Calculated properties

Compound & Space group & Theory & Bulk elastic modulus [GPa] \\
\hline
Cu$_{2}$ZnI$_{4}$ & I$\bar{4}$2m, #121 & GFN1-xTB (tight binding) & 20 \\
V$_{3}$Mo$_{3}$Al$_{2}$C$_{4}$ & P3m1, #156 & GGA-PBEsol & 220 \\
Ag$_{3}$AuIn$_{8}$ & Pm$\bar{3}$m, #221 & PET-OMAD-S (machine-learned potential) & 59 \\
ZrMo$_{5}$ & Cmmm, #65 & PET-OMAD-S (machine-learned potential) & 217 \\